Computed values

crystal	space group	system	method	calculated minimum vertical band gap [eV]
Ge3 Si6 Sn1	R3m	biaxial ε_∥ = +1.2%, (0001) plane	mTASK	0.867